Relaxed structures from a DFT study of Mg at the coincidence interface of Mo(110) with TiN(001)

They can include metastable forms and reference structures, such as a clean host or a free molecule. Learned potentials proposed many of the starting structures, and made any amorphous part.

A periodic cell (MgMo69N40Ti40), relaxed in r2SCAN with the first 32 atoms held:
150
Lattice="8.1857 0 0 1.819 10.29 0 0 0 22.2019" pbc="T T T"
N 4.09 0.006 18.455
N 6.087 2.063 18.514
N 3.911 8.24 18.514
N 8.182 0.006 18.633
Ti 6.169 0.065 18.627
Ti 4.034 2.012 18.583
Ti 6.021 4.099 18.626
Ti 3.978 6.204 18.626
Ti 5.964 8.291 18.583
Ti 3.829 10.238 18.627
N 2.019 2.012 18.674
Ti 8.172 2.114 18.725
N 4.009 4.093 18.707
N 8.087 4.115 18.713
Ti 1.993 4.153 18.685
N 1.911 6.188 18.713
N 5.989 6.21 18.707
Ti 8.005 6.15 18.685
Ti 1.826 8.189 18.725
N 7.979 8.291 18.674
Mo 4.085 3.926 20.912
Mo 5.914 6.377 20.912
Mo 2.296 1.406 21.02
Mo 7.702 8.897 21.02
Mo 7.676 1.219 21.227
Mo 5.025 1.287 21.184
Mo 6.89 3.856 21.203
Mo 3.109 6.447 21.203
Mo 4.973 9.016 21.184
Mo 2.322 9.084 21.227
Mo 1.296 3.853 21.275
Mo 8.702 6.45 21.275
Mo 4.092 0.015 1.066
Mo 3.178 2.615 1.114
Mo 5.879 2.59 1.099
Mo 5.001 5.16 1.095
Mo 4.118 7.731 1.099
Mo 6.821 7.706 1.113
Mo 1.37 0.055 1.16
Mo 0.458 2.564 1.175
Mo 2.305 5.157 1.152
Mo 7.696 5.167 1.152
Mo 9.541 7.758 1.174
Mo 8.631 10.266 1.159
Mo 2.292 1.307 3.349
Mo 4.998 1.314 3.355
Mo 7.717 1.314 3.363
Mo 1.361 3.88 3.366
Mo 4.098 3.881 3.354
Mo 6.807 3.886 3.359
Mo 3.193 6.451 3.359
Mo 5.901 6.461 3.357
Mo 8.639 6.459 3.361
Mo 2.285 9.029 3.366
Mo 5.006 9.027 3.357
Mo 7.711 9.031 3.358
Mo 1.362 0.046 5.575
Mo 4.085 0.031 5.579
Mo 6.811 0.028 5.585
Mo 0.461 2.599 5.561
Mo 3.192 2.613 5.596
Mo 5.904 2.603 5.575
Mo 2.279 5.185 5.571
Mo 5.005 5.184 5.607
Mo 7.72 5.177 5.568
Mo 6.822 7.735 5.595
Mo 9.541 7.747 5.569
Mo 4.104 7.765 5.58
Mo 2.297 1.334 7.789
Mo 7.747 1.31 7.793
Mo 1.337 3.87 7.776
Mo 4.082 3.908 7.842
Mo 6.891 3.915 7.77
Mo 5.879 6.413 7.827
Mo 3.111 6.452 7.777
Mo 8.651 6.507 7.793
Mo 4.948 9.048 7.775
Mo 7.737 9.04 7.768
Mo 2.271 9.069 7.793
Mo 5.043 1.378 7.855
Mo 6.466 0.183 9.923
Mo 8.369 2.409 10.005
Mo 1.705 7.891 9.992
Mg 6.225 8.181 10.037
Mo 3.508 10.27 9.974
Mo 3.757 1.993 10.056
Mo 5.745 4.038 10.087
Mo 2.228 4.433 10.106
Mo 7.943 5.665 10.061
Mo 4.13 6.143 10.134
Ti 6.09 2.044 12.134
Ti 1.995 2.074 12.144
N 3.84 10.274 12.142
Ti 5.909 10.277 12.113
N 7.964 10.283 12.124
Ti 9.99 10.281 12.125
N 4.032 2.031 12.212
N 8.145 2.066 12.199
Ti 4.001 4.098 12.239
Ti 8.093 4.101 12.214
N 8.042 6.148 12.215
Ti 1.896 6.174 12.222
Ti 6.017 6.157 12.248
N 1.854 8.215 12.182
Ti 3.915 8.224 12.174
N 5.973 8.227 12.17
Ti 8.002 8.214 12.2
N 1.965 4.124 12.281
N 6.038 4.085 12.253
N 3.96 6.177 12.262
N 5.91 10.286 14.247
Ti 6.139 0 14.261
Ti 4.039 2.039 14.305
N 6.092 2.047 14.287
N 1.995 2.051 14.323
Ti 8.143 2.054 14.315
Ti 6.041 4.097 14.348
Ti 3.96 6.18 14.337
Ti 8.041 6.168 14.338
Ti 1.861 8.229 14.3
N 3.904 8.232 14.292
Ti 5.956 8.234 14.318
N 8.007 8.229 14.319
Ti 3.858 10.282 14.255
N 10.002 10.285 14.29
Ti 1.958 4.114 14.369
N 3.998 4.111 14.369
N 8.091 4.112 14.359
N 1.908 6.169 14.36
N 6 6.166 14.362
N 2.038 0.002 16.443
Ti 4.089 0.001 16.439
N 6.141 0.001 16.442
Ti 8.182 0.001 16.489
Ti 6.101 2.046 16.46
Ti 1.988 2.05 16.514
N 4.043 2.056 16.453
N 8.14 2.053 16.489
N 1.949 4.114 16.534
Ti 3.993 4.11 16.537
N 6.049 4.116 16.5
Ti 8.099 4.104 16.514
Ti 1.898 6.186 16.513
N 3.951 6.175 16.497
Ti 6.007 6.181 16.529
N 8.049 6.177 16.524
N 1.858 8.238 16.486
Ti 3.898 8.244 16.455
N 5.956 8.236 16.462
Ti 8.011 8.244 16.502

A periodic cell (MgMo69N40Ti40), relaxed in r2SCAN with the first 32 atoms held:
150
Lattice="8.1857 0 0 1.819 10.29 0 0 0 22.2019" pbc="T T T"
N 4.09 0.006 18.455
N 6.087 2.063 18.514
N 3.911 8.24 18.514
N 8.182 0.006 18.633
Ti 6.169 0.065 18.627
Ti 4.034 2.012 18.583
Ti 6.021 4.099 18.626
Ti 3.978 6.204 18.626
Ti 5.964 8.291 18.583
Ti 3.829 10.238 18.627
N 2.019 2.012 18.674
Ti 8.172 2.114 18.725
N 4.009 4.093 18.707
N 8.087 4.115 18.713
Ti 1.993 4.153 18.685
N 1.911 6.188 18.713
N 5.989 6.21 18.707
Ti 8.005 6.15 18.685
Ti 1.826 8.189 18.725
N 7.979 8.291 18.674
Mo 4.085 3.926 20.912
Mo 5.914 6.377 20.912
Mo 2.296 1.406 21.02
Mo 7.702 8.897 21.02
Mo 7.676 1.219 21.227
Mo 5.025 1.287 21.184
Mo 6.89 3.856 21.203
Mo 3.109 6.447 21.203
Mo 4.973 9.016 21.184
Mo 2.322 9.084 21.227
Mo 1.296 3.853 21.275
Mo 8.702 6.45 21.275
Mo 4.091 0.009 1.065
Mo 3.175 2.606 1.117
Mo 5.88 2.584 1.1
Mo 4.997 5.152 1.095
Mo 4.116 7.726 1.102
Mo 6.818 7.7 1.114
Mo 1.368 0.049 1.158
Mo 0.455 2.557 1.17
Mo 2.3 5.147 1.152
Mo 7.693 5.161 1.151
Mo 9.538 7.752 1.173
Mo 8.627 10.258 1.16
Mo 2.285 1.297 3.347
Mo 4.989 1.299 3.355
Mo 7.716 1.295 3.372
Mo 1.353 3.869 3.368
Mo 4.095 3.872 3.356
Mo 6.803 3.866 3.355
Mo 3.186 6.44 3.354
Mo 5.902 6.443 3.354
Mo 8.634 6.446 3.369
Mo 2.277 9.012 3.37
Mo 4.996 9.016 3.359
Mo 7.707 9.021 3.353
Mo 1.356 0.012 5.587
Mo 4.085 0.01 5.573
Mo 6.795 0.014 5.585
Mo 0.457 2.58 5.574
Mo 3.177 2.583 5.595
Mo 5.903 2.586 5.571
Mo 2.277 5.159 5.573
Mo 4.995 5.159 5.594
Mo 7.719 5.161 5.58
Mo 4.099 7.719 5.566
Mo 6.801 7.73 5.597
Mo 9.53 7.737 5.562
Mo 2.28 9.065 7.72
Mo 2.293 1.322 7.796
Mo 7.724 1.272 7.807
Mo 5.021 1.359 7.847
Mo 1.335 3.841 7.805
Mo 4.087 3.903 7.82
Mo 6.879 3.857 7.765
Mo 3.111 6.415 7.762
Mo 5.894 6.42 7.818
Mo 8.635 6.452 7.776
Mo 4.948 8.968 7.848
Mo 7.7 9.01 7.807
Mo 6.328 0.201 9.951
Mo 3.737 2.021 10.05
Mo 8.397 2.4 10.008
Mo 7.767 5.687 10.035
Mg 1.648 7.886 10.015
Mo 6.237 8.25 10.023
Mo 3.634 10.233 9.957
Mo 5.729 4.005 10.061
Mo 2.23 4.481 10.099
Mo 4.278 6.225 10.085
Ti 4.101 0 12.066
Ti 8.182 0.008 12.137
Ti 2.002 2.082 12.142
Ti 6.096 2.055 12.134
N 2.034 0.005 12.162
N 6.152 0.011 12.165
N 4.033 2.048 12.212
N 8.154 2.078 12.19
Ti 4.004 4.128 12.22
Ti 8.108 4.115 12.198
N 3.974 6.202 12.235
Ti 6.02 6.165 12.211
N 8.048 6.159 12.217
N 1.856 8.216 12.168
Ti 3.922 8.244 12.185
N 5.981 8.246 12.197
Ti 8.012 8.22 12.194
N 1.969 4.144 12.265
N 6.044 4.093 12.252
Ti 1.902 6.191 12.264
N 4.094 0.005 14.25
N 0.001 0.007 14.289
Ti 2.041 0.001 14.275
Ti 6.144 0.012 14.275
Ti 4.043 2.048 14.299
N 1.999 2.062 14.32
N 6.096 2.059 14.286
Ti 8.145 2.063 14.302
Ti 3.965 6.191 14.33
Ti 8.044 6.173 14.346
Ti 1.864 8.243 14.329
N 3.913 8.241 14.293
Ti 5.961 8.25 14.301
N 8.002 8.237 14.319
Ti 1.964 4.122 14.361
N 4.003 4.12 14.361
Ti 6.045 4.107 14.353
N 8.097 4.121 14.353
N 1.913 6.175 14.363
N 6.006 6.18 14.353
N 2.042 0.007 16.448
Ti 4.09 0.008 16.443
N 6.141 0.006 16.445
Ti 3.896 8.248 16.449
Ti 8.185 0.006 16.48
Ti 1.988 2.054 16.516
N 4.045 2.061 16.453
Ti 6.103 2.054 16.461
N 8.142 2.06 16.485
N 1.952 4.117 16.531
Ti 3.995 4.114 16.534
N 6.051 4.122 16.5
Ti 8.101 4.111 16.511
Ti 1.901 6.188 16.501
N 3.954 6.177 16.496
Ti 6.009 6.185 16.531
N 8.049 6.182 16.526
N 1.858 8.242 16.506
N 5.957 8.24 16.454
Ti 8.012 8.248 16.498

A periodic cell (MgMo69N40Ti40), relaxed in r2SCAN with the first 32 atoms held:
150
Lattice="8.1857 0 0 1.819 10.29 0 0 0 22.2019" pbc="T T T"
N 4.09 0.006 18.455
N 6.087 2.063 18.514
N 3.911 8.24 18.514
N 8.182 0.006 18.633
Ti 6.169 0.065 18.627
Ti 4.034 2.012 18.583
Ti 6.021 4.099 18.626
Ti 3.978 6.204 18.626
Ti 5.964 8.291 18.583
Ti 3.829 10.238 18.627
N 2.019 2.012 18.674
Ti 8.172 2.114 18.725
N 4.009 4.093 18.707
N 8.087 4.115 18.713
Ti 1.993 4.153 18.685
N 1.911 6.188 18.713
N 5.989 6.21 18.707
Ti 8.005 6.15 18.685
Ti 1.826 8.189 18.725
N 7.979 8.291 18.674
Mo 4.085 3.926 20.912
Mo 5.914 6.377 20.912
Mo 2.296 1.406 21.02
Mo 7.702 8.897 21.02
Mo 7.676 1.219 21.227
Mo 5.025 1.287 21.184
Mo 6.89 3.856 21.203
Mo 3.109 6.447 21.203
Mo 4.973 9.016 21.184
Mo 2.322 9.084 21.227
Mo 1.296 3.853 21.275
Mo 8.702 6.45 21.275
Mo 4.091 0.003 1.069
Mo 3.179 2.6 1.113
Mo 5.883 2.577 1.1
Mo 5.003 5.147 1.098
Mo 4.119 7.72 1.098
Mo 6.822 7.694 1.112
Mo 1.371 0.042 1.161
Mo 0.46 2.548 1.172
Mo 2.304 5.14 1.152
Mo 7.698 5.154 1.152
Mo 9.542 7.745 1.172
Mo 8.63 10.252 1.159
Mo 5.904 6.429 3.349
Mo 2.29 1.284 3.353
Mo 4.998 1.289 3.355
Mo 7.72 1.287 3.375
Mo 1.368 3.857 3.361
Mo 4.104 3.856 3.355
Mo 6.819 3.856 3.36
Mo 3.194 6.43 3.356
Mo 8.639 6.435 3.364
Mo 2.286 9.003 3.368
Mo 5.013 8.999 3.356
Mo 7.716 9.011 3.356
Mo 4.094 0.008 5.572
Mo 0.464 2.558 5.575
Mo 3.192 2.575 5.597
Mo 5.901 2.565 5.586
Mo 2.28 5.142 5.566
Mo 5.01 5.145 5.592
Mo 7.728 5.138 5.573
Mo 1.365 7.715 5.565
Mo 4.103 7.715 5.571
Mo 6.822 7.71 5.594
Mo 3.198 10.28 5.584
Mo 8.636 10.278 5.588
Mo 7.705 8.962 7.74
Mo 2.295 1.281 7.789
Mo 7.761 1.27 7.776
Mo 5.001 1.359 7.843
Mo 1.362 3.836 7.792
Mo 4.1 3.89 7.822
Mo 6.899 3.865 7.785
Mo 3.126 6.421 7.765
Mo 5.912 6.377 7.827
Mo 8.672 6.46 7.799
Mo 4.98 8.947 7.842
Mo 2.279 9.022 7.797
Mg 6.381 0.111 10.013
Mo 3.668 2.108 10.039
Mo 8.41 2.479 9.96
Mo 1.695 7.819 9.988
Mo 3.652 10.164 9.967
Mo 5.737 4.034 10.087
Mo 2.182 4.531 10.074
Mo 7.776 5.833 10.095
Mo 4.281 6.292 10.07
Mo 6.187 8.209 10.052
Ti 4.08 0.009 12.118
Ti 1.977 2.087 12.144
N 8.135 2.081 12.144
Ti 3.897 8.247 12.141
N 2.02 0.008 12.169
N 6.146 0.022 12.158
Ti 8.176 0.013 12.182
N 4.013 2.057 12.181
Ti 6.083 2.065 12.183
Ti 3.981 4.146 12.211
Ti 8.091 4.121 12.2
Ti 1.892 6.193 12.197
Ti 5.999 6.168 12.214
N 1.846 8.229 12.173
N 5.96 8.248 12.207
Ti 8.001 8.224 12.161
N 1.95 4.149 12.267
N 6.029 4.103 12.253
N 3.958 6.206 12.257
N 8.031 6.167 12.27
Ti 2.037 0.005 14.281
N 4.083 0.01 14.254
Ti 6.133 0.01 14.309
N 8.182 0.01 14.292
N 1.99 2.067 14.318
Ti 4.035 2.057 14.279
N 6.086 2.067 14.289
Ti 8.134 2.071 14.283
Ti 6.031 4.115 14.347
Ti 1.851 8.242 14.289
N 3.902 8.245 14.29
N 7.996 8.239 14.321
Ti 5.954 8.254 14.289
Ti 1.954 4.131 14.37
N 3.991 4.125 14.358
N 8.086 4.125 14.354
N 1.901 6.185 14.354
Ti 3.953 6.195 14.351
N 5.995 6.184 14.361
Ti 8.035 6.177 14.362
N 2.038 0.009 16.448
Ti 4.088 0.009 16.438
N 6.138 0.008 16.462
Ti 8.181 0.009 16.476
Ti 1.984 2.058 16.513
N 4.037 2.065 16.451
Ti 6.099 2.057 16.453
N 8.139 2.062 16.482
N 1.946 4.12 16.532
Ti 3.99 4.118 16.531
N 6.045 4.126 16.498
Ti 8.097 4.111 16.509
Ti 1.895 6.191 16.515
N 3.948 6.182 16.5
Ti 6.004 6.189 16.537
N 8.046 6.184 16.531
N 1.855 8.244 16.482
Ti 3.893 8.249 16.46
N 5.953 8.243 16.451
Ti 8.009 8.249 16.51

A periodic cell (MgMo69N40Ti40), relaxed in r2SCAN with the first 32 atoms held:
150
Lattice="8.1857 0 0 1.819 10.29 0 0 0 22.2019" pbc="T T T"
N 4.09 0.006 18.455
N 6.087 2.063 18.514
N 3.911 8.24 18.514
N 8.182 0.006 18.633
Ti 6.169 0.065 18.627
Ti 4.034 2.012 18.583
Ti 6.021 4.099 18.626
Ti 3.978 6.204 18.626
Ti 5.964 8.291 18.583
Ti 3.829 10.238 18.627
N 2.019 2.012 18.674
Ti 8.172 2.114 18.725
N 4.009 4.093 18.707
N 8.087 4.115 18.713
Ti 1.993 4.153 18.685
N 1.911 6.188 18.713
N 5.989 6.21 18.707
Ti 8.005 6.15 18.685
Ti 1.826 8.189 18.725
N 7.979 8.291 18.674
Mo 4.085 3.926 20.912
Mo 5.914 6.377 20.912
Mo 2.296 1.406 21.02
Mo 7.702 8.897 21.02
Mo 7.676 1.219 21.227
Mo 5.025 1.287 21.184
Mo 6.89 3.856 21.203
Mo 3.109 6.447 21.203
Mo 4.973 9.016 21.184
Mo 2.322 9.084 21.227
Mo 1.296 3.853 21.275
Mo 8.702 6.45 21.275
Mo 4.089 0.012 1.069
Mo 3.175 2.61 1.113
Mo 5.877 2.587 1.099
Mo 4.998 5.157 1.098
Mo 4.117 7.728 1.097
Mo 6.82 7.704 1.114
Mo 1.367 0.052 1.164
Mo 0.456 2.56 1.173
Mo 2.301 5.153 1.155
Mo 7.693 5.164 1.152
Mo 9.538 7.756 1.171
Mo 8.626 10.264 1.156
Mo 2.286 1.304 3.354
Mo 4.989 1.305 3.356
Mo 7.71 1.306 3.372
Mo 1.356 3.874 3.363
Mo 4.099 3.877 3.357
Mo 6.807 3.88 3.363
Mo 3.18 6.453 3.361
Mo 5.897 6.454 3.354
Mo 8.631 6.454 3.368
Mo 2.279 9.025 3.364
Mo 4.999 9.021 3.357
Mo 7.711 9.025 3.361
Mo 1.355 0.022 5.592
Mo 4.088 0.023 5.57
Mo 6.806 0.021 5.595
Mo 3.176 2.6 5.593
Mo 5.898 2.6 5.583
Mo 8.641 2.589 5.569
Mo 2.276 5.165 5.56
Mo 4.994 5.174 5.596
Mo 7.714 5.168 5.572
Mo 4.088 7.742 5.572
Mo 6.792 7.74 5.597
Mo 9.525 7.74 5.586
Mo 8.666 6.503 7.731
Mo 2.288 1.321 7.793
Mo 7.725 1.292 7.811
Mo 5.029 1.353 7.839
Mo 1.321 3.852 7.782
Mo 4.067 3.922 7.805
Mo 6.86 3.88 7.774
Mo 3.092 6.436 7.775
Mo 5.889 6.434 7.845
Mo 4.957 9.011 7.836
Mo 7.699 9.021 7.802
Mo 2.267 9.071 7.811
Mo 6.404 0.144 9.96
Mo 3.774 2.016 10.045
Mo 8.388 2.424 10.008
Mo 1.695 7.898 9.978
Mo 6.21 8.264 10.008
Mo 3.602 10.148 9.973
Mo 5.652 3.908 10.069
Mo 2.258 4.421 10.088
Mg 7.811 5.75 10.076
Mo 4.25 6.244 10.075
Ti 6.107 2.049 12.134
Ti 2.005 2.075 12.14
Ti 3.92 8.23 12.117
Ti 1.825 10.288 12.099
Ti 5.919 10.279 12.056
N 6.158 0.002 12.164
N 4.038 2.034 12.222
N 8.158 2.075 12.19
Ti 4.005 4.123 12.215
N 6.043 4.092 12.235
Ti 6.023 6.148 12.246
Ti 1.91 6.18 12.206
N 1.861 8.221 12.182
N 5.977 8.236 12.195
Ti 8.009 8.214 12.157
N 3.856 10.283 12.171
N 1.972 4.132 12.262
Ti 8.102 4.119 12.262
N 8.04 6.146 12.255
N 3.979 6.19 12.252
N 5.914 10.286 14.245
Ti 6.147 0.003 14.274
Ti 4.043 2.039 14.306
N 2.001 2.056 14.32
N 6.098 2.054 14.288
Ti 8.151 2.051 14.309
Ti 6.043 4.102 14.338
Ti 3.959 6.188 14.347
Ti 1.862 8.232 14.298
N 3.913 8.235 14.282
Ti 5.963 8.244 14.292
N 8.008 8.233 14.315
N 1.821 10.288 14.281
Ti 3.862 10.282 14.272
Ti 1.965 4.122 14.354
N 4.004 4.115 14.356
N 8.097 4.108 14.36
N 1.912 6.175 14.354
N 6.003 6.174 14.36
Ti 8.05 6.176 14.378
N 2.042 0.004 16.444
Ti 4.092 0.004 16.443
N 6.142 0.003 16.443
Ti 8.184 0.002 16.487
Ti 1.991 2.05 16.513
N 4.046 2.058 16.454
Ti 6.102 2.05 16.459
N 8.144 2.054 16.488
N 1.953 4.114 16.528
Ti 3.996 4.113 16.534
N 6.05 4.12 16.497
Ti 8.101 4.106 16.502
Ti 1.901 6.189 16.509
N 3.952 6.177 16.499
Ti 6.006 6.185 16.527
N 8.05 6.18 16.543
N 1.86 8.24 16.485
Ti 3.898 8.247 16.458
N 5.957 8.239 16.45
Ti 8.013 8.244 16.503

A periodic cell (MgMo69N40Ti40), relaxed in r2SCAN with the first 32 atoms held:
150
Lattice="8.1857 0 0 1.819 10.29 0 0 0 22.2019" pbc="T T T"
N 4.09 0.006 18.455
N 6.087 2.063 18.514
N 3.911 8.24 18.514
N 8.182 0.006 18.633
Ti 6.169 0.065 18.627
Ti 4.034 2.012 18.583
Ti 6.021 4.099 18.626
Ti 3.978 6.204 18.626
Ti 5.964 8.291 18.583
Ti 3.829 10.238 18.627
N 2.019 2.012 18.674
Ti 8.172 2.114 18.725
N 4.009 4.093 18.707
N 8.087 4.115 18.713
Ti 1.993 4.153 18.685
N 1.911 6.188 18.713
N 5.989 6.21 18.707
Ti 8.005 6.15 18.685
Ti 1.826 8.189 18.725
N 7.979 8.291 18.674
Mo 4.085 3.926 20.912
Mo 5.914 6.377 20.912
Mo 2.296 1.406 21.02
Mo 7.702 8.897 21.02
Mo 7.676 1.219 21.227
Mo 5.025 1.287 21.184
Mo 6.89 3.856 21.203
Mo 3.109 6.447 21.203
Mo 4.973 9.016 21.184
Mo 2.322 9.084 21.227
Mo 1.296 3.853 21.275
Mo 8.702 6.45 21.275
Mo 3.182 2.592 1.117
Mo 5.884 2.567 1.105
Mo 5.007 5.136 1.099
Mo 4.121 7.708 1.1
Mo 6.823 7.684 1.114
Mo 5.913 10.285 1.07
Mo 1.375 0.032 1.162
Mo 0.458 2.539 1.175
Mo 2.307 5.13 1.151
Mo 7.701 5.145 1.154
Mo 9.543 7.736 1.174
Mo 8.632 10.241 1.162
Mo 2.294 1.266 3.351
Mo 5.004 1.268 3.359
Mo 7.724 1.266 3.368
Mo 1.375 3.829 3.376
Mo 4.104 3.839 3.36
Mo 6.815 3.836 3.365
Mo 3.197 6.411 3.355
Mo 5.91 6.41 3.363
Mo 8.645 6.408 3.364
Mo 2.286 8.988 3.378
Mo 5.018 8.982 3.357
Mo 7.721 8.988 3.357
Mo 0.476 2.543 5.562
Mo 3.22 2.523 5.618
Mo 5.929 2.55 5.577
Mo 2.29 5.113 5.579
Mo 5.011 5.115 5.601
Mo 7.738 5.115 5.577
Mo 1.367 7.681 5.567
Mo 4.11 7.671 5.573
Mo 6.826 7.675 5.593
Mo 3.195 10.247 5.562
Mo 5.903 10.248 5.572
Mo 8.62 10.271 5.609
Mo 7.805 1.191 7.792
Mo 2.24 1.26 7.788
Mo 1.372 3.782 7.807
Mo 6.905 3.818 7.788
Mo 3.131 6.377 7.769
Mo 5.93 6.367 7.839
Mo 8.676 6.414 7.791
Mo 4.972 8.919 7.845
Mo 7.74 8.906 7.786
Mo 2.29 8.971 7.78
Mo 4.107 3.892 7.853
Mg 5.037 1.25 8.004
Mo 3.653 10.124 9.942
Mo 3.413 2.397 9.983
Mo 8.278 2.45 9.973
Mo 1.615 7.935 10.03
Mo 6.233 8.28 10.047
Mo 8.482 10.158 9.969
Mo 5.79 4.141 10.096
Mo 2.094 4.585 10.108
Mo 7.771 5.873 10.113
Mo 4.259 6.314 10.089
Ti 4.079 0.043 12.018
Ti 0.008 0.026 12.131
N 6.146 0.035 12.117
N 4.004 2.088 12.122
Ti 6.07 2.081 12.096
Ti 3.908 8.27 12.134
N 2.031 0.03 12.159
Ti 1.96 2.099 12.157
N 8.122 2.094 12.176
Ti 8.077 4.136 12.195
Ti 3.97 4.17 12.211
Ti 5.989 6.202 12.234
N 1.858 8.237 12.211
Ti 7.992 8.233 12.159
N 5.965 8.28 12.213
N 6.016 4.126 12.257
N 1.925 4.179 12.275
Ti 1.89 6.216 12.275
N 3.95 6.231 12.259
N 8.021 6.185 12.285
N 4.083 0.029 14.223
Ti 2.038 0.018 14.272
Ti 6.129 0.031 14.259
N 8.172 0.025 14.289
N 1.99 2.079 14.316
Ti 4.032 2.072 14.279
N 6.081 2.077 14.262
Ti 8.127 2.081 14.291
Ti 6.028 4.119 14.34
Ti 1.851 8.257 14.32
N 3.902 8.26 14.293
Ti 5.953 8.279 14.301
N 7.995 8.259 14.325
Ti 1.944 4.144 14.368
N 3.987 4.138 14.356
N 8.078 4.137 14.358
N 1.898 6.197 14.375
Ti 3.955 6.208 14.355
N 5.991 6.198 14.364
Ti 8.026 6.192 14.374
N 2.037 0.015 16.443
Ti 4.085 0.018 16.439
N 6.135 0.016 16.439
N 4.039 2.069 16.445
Ti 8.178 0.018 16.481
Ti 1.986 2.061 16.499
Ti 6.095 2.06 16.453
N 8.136 2.068 16.481
N 1.945 4.126 16.534
Ti 3.99 4.119 16.532
N 6.043 4.13 16.495
Ti 8.093 4.116 16.518
Ti 1.895 6.199 16.504
N 3.946 6.187 16.502
Ti 6.001 6.195 16.533
N 8.044 6.193 16.536
N 1.854 8.254 16.494
Ti 3.896 8.261 16.461
N 5.952 8.252 16.451
Ti 8.006 8.261 16.512

A periodic cell (MgMo69N40Ti40), relaxed in r2SCAN with the first 32 atoms held:
150
Lattice="8.1857 0 0 1.819 10.29 0 0 0 22.2019" pbc="T T T"
N 4.09 0.006 18.455
N 6.087 2.063 18.514
N 3.911 8.24 18.514
N 8.182 0.006 18.633
Ti 6.169 0.065 18.627
Ti 4.034 2.012 18.583
Ti 6.021 4.099 18.626
Ti 3.978 6.204 18.626
Ti 5.964 8.291 18.583
Ti 3.829 10.238 18.627
N 2.019 2.012 18.674
Ti 8.172 2.114 18.725
N 4.009 4.093 18.707
N 8.087 4.115 18.713
Ti 1.993 4.153 18.685
N 1.911 6.188 18.713
N 5.989 6.21 18.707
Ti 8.005 6.15 18.685
Ti 1.826 8.189 18.725
N 7.979 8.291 18.674
Mo 4.085 3.926 20.912
Mo 5.914 6.377 20.912
Mo 2.296 1.406 21.02
Mo 7.702 8.897 21.02
Mo 7.676 1.219 21.227
Mo 5.025 1.287 21.184
Mo 6.89 3.856 21.203
Mo 3.109 6.447 21.203
Mo 4.973 9.016 21.184
Mo 2.322 9.084 21.227
Mo 1.296 3.853 21.275
Mo 8.702 6.45 21.275
Mo 3.179 2.574 1.112
Mo 5.885 2.552 1.101
Mo 5.004 5.122 1.095
Mo 4.123 7.694 1.096
Mo 6.825 7.668 1.109
Mo 5.913 10.266 1.065
Mo 1.372 0.013 1.164
Mo 0.46 2.522 1.171
Mo 2.31 5.115 1.151
Mo 7.7 5.128 1.151
Mo 9.545 7.717 1.174
Mo 8.631 10.224 1.157
Mo 2.301 1.228 3.348
Mo 5.004 1.232 3.358
Mo 7.722 1.236 3.365
Mo 1.372 3.801 3.365
Mo 4.111 3.804 3.354
Mo 6.819 3.806 3.355
Mo 3.196 6.381 3.35
Mo 5.915 6.381 3.355
Mo 8.647 6.384 3.36
Mo 5.019 8.946 3.359
Mo 2.291 8.955 3.368
Mo 7.72 8.955 3.355
Mo 0.482 2.478 5.555
Mo 3.207 2.495 5.592
Mo 5.923 2.491 5.576
Mo 7.73 5.047 5.573
Mo 2.302 5.062 5.56
Mo 5.002 5.074 5.585
Mo 1.361 7.636 5.57
Mo 4.111 7.64 5.569
Mo 6.833 7.626 5.609
Mo 3.191 10.214 5.572
Mo 5.926 10.207 5.578
Mo 8.636 10.199 5.601
Mo 6.915 3.781 7.695
Mo 2.29 1.177 7.777
Mo 7.728 1.171 7.798
Mo 1.378 3.704 7.796
Mo 4.102 3.78 7.812
Mo 3.159 6.292 7.756
Mo 5.943 6.314 7.837
Mo 8.738 6.33 7.754
Mo 2.283 8.934 7.79
Mo 4.962 8.857 7.799
Mo 5.02 1.193 7.866
Mo 7.728 8.861 7.858
Mo 6.386 0.154 9.98
Mo 3.644 2.046 9.961
Mo 8.431 2.295 9.985
Mo 2.071 4.641 10.044
Mo 3.595 10.157 9.973
Mg 5.832 4.114 10.089
Mo 7.771 6.255 10.12
Mo 4.118 6.537 10.102
Mo 1.685 7.889 10.054
Mo 6.119 8.319 10.113
Ti 4.072 0.079 12.098
Ti 8.166 0.053 12.115
Ti 1.986 2.138 12.125
Ti 6.075 2.118 12.146
N 2.015 0.057 12.179
N 6.133 0.073 12.174
N 4.012 2.119 12.154
N 8.137 2.131 12.165
N 1.938 4.197 12.226
Ti 3.981 4.184 12.206
N 6.013 4.162 12.234
Ti 8.066 4.181 12.204
Ti 1.891 6.232 12.226
N 1.833 8.28 12.214
Ti 3.886 8.304 12.191
N 5.941 8.316 12.242
Ti 7.985 8.3 12.205
N 3.942 6.246 12.255
Ti 5.974 6.215 12.263
N 8.022 6.228 12.265
Ti 2.022 0.046 14.292
N 8.17 0.049 14.293
N 4.077 0.052 14.257
Ti 6.13 0.054 14.286
N 1.983 2.104 14.308
Ti 4.028 2.098 14.281
N 6.079 2.099 14.276
Ti 8.128 2.105 14.274
Ti 1.94 4.159 14.34
N 3.98 4.157 14.347
N 8.08 4.157 14.346
Ti 3.944 6.218 14.344
Ti 1.84 8.281 14.32
N 3.894 8.275 14.313
Ti 5.946 8.292 14.315
N 7.987 8.277 14.34
Ti 6.031 4.151 14.35
N 1.893 6.22 14.364
N 5.987 6.219 14.371
Ti 8.027 6.211 14.352
Ti 4.082 0.028 16.442
N 6.134 0.025 16.447
N 4.036 2.08 16.447
N 2.032 0.028 16.451
Ti 8.178 0.028 16.493
Ti 1.981 2.076 16.514
Ti 6.095 2.074 16.457
N 8.135 2.079 16.479
N 1.943 4.137 16.521
Ti 3.983 4.131 16.533
N 6.041 4.14 16.504
Ti 8.093 4.128 16.509
Ti 1.893 6.206 16.517
N 3.943 6.197 16.5
Ti 5.997 6.202 16.532
N 8.041 6.2 16.529
N 1.851 8.262 16.495
Ti 3.887 8.268 16.461
N 5.949 8.261 16.46
Ti 8.007 8.266 16.509
